| compound | space group | method | mean distance from the I site to its 2 nearest neighbours [Å] |
|---|---|---|---|
| In4ISe2S | Cm | DFT-PBE | 3.023 |
| As2P5I3 | Cm | PBE+D3(BJ) | 2.985 |
| Ta2N2PI | Pc | DFT-PBE | 2.947 |